DFT results

At the rev-vdW-DF2 level, a single copper solute atom on a substitutional site 4.5 Å below the (0001) surface of titanium (remark: magnetic, but relaxed without spin) shows a height h of Cu above the top atoms of the bare surface of -4.53 angstrom, an off-site displacement of Cu of 0.01 angstrom, a shortest Cu–Ti distance of 2.79 angstrom, a QTAIM charge of Cu of -1.28 e and a maximum host-atom displacement of 0.12 angstrom.